Simulation summary

crystal, space group, functional, remark, result
LuSI, Pmmn, r2SCAN+rVV10, -, elastic constant (C44) 11.0 GPa; elastic constant (C55) 13.3 GPa; elastic constant (C66) 24.9 GPa
Ag2Sr2Ba3, C2/m, r2SCAN, -, elastic constant (C11) 22.5 GPa; elastic constant (C12) 11.4 GPa; elastic constant (C13) 5.0 GPa; elastic constant (C22) 28.2 GPa; elastic constant (C23) 10.3 GPa; elastic constant (C33) 18.6 GPa
UBa2S6, P4_2/nmc, r2SCAN+rVV10, elastically unstable, elastic constant (C11) 105 GPa; elastic constant (C12) 46.8 GPa; elastic constant (C13) 22.3 GPa; elastic constant (C33) 85.1 GPa; elastic constant (C44) 0.1 GPa; elastic constant (C66) 34.8 GPa
WTe2, C2/m, r2SCAN+rVV10, -, elastic constant (C44) 52.3 GPa; elastic constant (C55) 13.0 GPa; elastic constant (C66) 19.4 GPa; elastic constant (C15) 0.9 GPa; elastic constant (C25) -3.1 GPa; elastic constant (C35) -32.5 GPa
Ga2Rh3Ti, Cmmm, r2SCAN, -, elastic constant (C11) 304 GPa; elastic constant (C12) 145 GPa; elastic constant (C13) 187 GPa; elastic constant (C22) 297 GPa; elastic constant (C23) 200 GPa; elastic constant (C33) 237 GPa
Sc6GeP2S3, C2/m, r2SCAN, -, elastic constant (C46) -9.0 GPa
PtMoTiHf, F-43m, r2SCAN, -, elastic constant (C11) 347 GPa; elastic constant (C12) 121 GPa; elastic constant (C44) 76.0 GPa
CrCuBaS3, Cmcm, r2SCAN, -, elastic constant (C44) 29.2 GPa; elastic constant (C55) 35.8 GPa; elastic constant (C66) 48.9 GPa
yttrium monoxide, R-3m, r2SCAN, -, elastic constant (C11) 169 GPa; elastic constant (C12) 67.0 GPa; elastic constant (C13) 77.1 GPa; elastic constant (C33) 263 GPa; elastic constant (C44) 46.4 GPa; elastic constant (C14) -9.4 GPa
Cu10MgSr, Pmmm, r2SCAN, -, elastic constant (C44) 37.7 GPa; elastic constant (C55) 40.0 GPa; elastic constant (C66) 46.8 GPa
C4H5N2SCl, Cmcm, r2SCAN+rVV10, elastically unstable, elastic constant (C11) 58.4 GPa; elastic constant (C12) 29.2 GPa; elastic constant (C13) -1.1 GPa; elastic constant (C22) 25.2 GPa; elastic constant (C23) 3.3 GPa; elastic constant (C33) 23.0 GPa
AlCr2VB4, Pmmm, r2SCAN, -, elastic constant (C44) 195 GPa; elastic constant (C55) 197 GPa; elastic constant (C66) 232 GPa